First-principles data

free-standing (111) slab of polar orthorhombic (Pca21) Hf0.5Zr0.5O2 with 5 cation layers, polarization along c, alternating Hf/Zr cation planes, 45 Å² surface cell with 4 O added per face in a peroxo configuration / r2SCAN+rVV10 (remark: not checked against measurements; the k-mesh can miss a band edge) / electron affinity (from the bulk band edge, polarization's positive face) 2.95 eV / electron affinity (from the bulk band edge, polarization's negative face) 4.08 eV
freestanding (011)-oriented antipolar Pbca HfO2 thin film with a thickness of 8 cation layers, indexed with a = 10.0 Å, b = 5.2 Å, c = 5.0 Å, coverage of 6 H2O per 72 Å² on each surface / one-shot HSE06 on r2SCAN+rVV10 orbitals and geometries (remark: not checked against measurements; some molecules are loosely bound and turn easily; sensitive to the arrangement of H; the k-mesh can miss a band edge) / electron affinity (from the bulk band edge, mean of both faces) 0.86 eV
isolated slab of 4 cation layers cleaved from bulk rutile SnO2 (P42/mnm) along the (110) plane, 2×1 lateral cell, per face 1 × 3 O taken out and 1 × 2 N put in their place, per 43 Å² cell / r2SCAN+rVV10 (remark: not checked against measurements; the k-mesh can miss a band edge) / electron affinity (from the bulk band edge, mean of both faces) 6.01 eV
free-standing (101) slab of polar orthorhombic (Pca21) ZrO2 with 8 cation layers, polar c axis, coverage of 1 H2O per 37 Å² on each face / one-shot HSE06 on r2SCAN+rVV10 orbitals and geometries (remark: not checked against measurements; it may have no barrier to the lower form; sensitive to the arrangement of H; only metastable; the k-mesh can miss a band edge) / electron affinity (polarization's negative face) 3.50 eV
a free-standing (110) film of 4 cation layers cut from rutile (P42/mnm) GeO2, 2×1 cell, with 2 HF taken up on each face per 36 Å² cell / one-shot HSE06 on r2SCAN+rVV10 orbitals and geometries (remark: not checked against measurements; sensitive to the arrangement of H; the k-mesh can miss a band edge) / electron affinity (from the bulk band edge, mean of both faces) 5.37 eV
substrate-free brookite-type TiO2 film ((210) orientation, 4 cation layers), indexed with a = 9.2 Å, b = 5.4 Å, c = 5.1 Å, coverage of 4 H2O per 73 Å² on each surface / one-shot HSE06 on r2SCAN+rVV10 orbitals and geometries (remark: not checked against measurements; sensitive to the arrangement of H; one-shot gaps come out too wide in this compound; the k-mesh can miss a band edge) / electron affinity (from the bulk band edge, face with the higher vacuum level) 3.84 eV / electron affinity (from the bulk band edge, face with the lower vacuum level) 3.46 eV